At the DFT-PBEsol level, Cu incorporated on the Mn sublattice (8-fold site) in Fe2CoMn2 in I4mm, #107 (1-in-10 replacement) shows an a of 2.764 Å, a c lattice constant of 14.21 Å, an average distance from the dopant site to its 8 nearest neighbors of 2.470 Å and a relative change in mean atomic volume of -0.503 %.